According to optB88-vdW//r2SCAN+rVV10, the reaction Ru(tmm)(CO)3 → Ru(tmm)(CO)2* + CO* (Ru(tmm)(CO)3 = tricarbonyl(trimethylenemethane)ruthenium) at a full inhibitor layer of acetylacetone (enol) (bound by Hacac → C5H7O2* + ½ H2; 3.3 per nm²), less one molecule per cell, on bare Mo(110) (1.54 nm² cell) (remark: not checked against measurements) has a ΔEr for forming the adsorbed products from the non-interacting reactants of -0.91 eV.